DFT results

1. near-interface W_Ga plus H in an a-Al2O3/a-InGa3Zn2O8 stack, at a depth of 6.4 Å in amorphous InGa3Zn2O8 from interface 1: r2SCAN (remark: one site in one model; shallow levels aren't counted; includes a wider rearrangement of the stack) stable charge across the gap of amorphous InGa3Zn2O8 4 e